Calculated properties

tetragonal CuGa₃Bi₂Te₂ (P4̄m2, No. 115) by r2SCAN → volume 29.7 Å³/atom
orthorhombic MoAlSi (Fdd2, No. 43) by optB88-vdW → energy of formation -0.30 eV/atom